Calculated properties

Calculations on the transition state of the gas-phase abstraction Ni(dmap)2 + CH3 → Ni(CH3N(CH3)CH2C(CH3)O)(dmap) + CH4 (doublet path; dmap: 1-dimethylamino-2-propoxide) with ωB97X-D3(BJ) yield a magnitude of the imaginary frequency of 1072 cm-1, a total Hirshfeld charge on the first reactant's atoms of 0.06 e and a net spin population on the first reactant's atoms of 0.40.
With r2SCAN+rVV10//rev-vdW-DF2, we obtain for CpRu(CO)2(C2H5)(ads) → CpRu(CO)2(CHCH3)(ads) + H(ads) on Ru(10-15) at a C2H5 precoverage of 4.1 nm⁻² (1.69 nm² surface supercell) (remark: the same calculation in rev-vdW-DF2 missed its lab check on clean surfaces' barriers; it binds differently on the clean surface) an energy of the transition state less that on the clean surface, both relative to the gas of 0.85 eV.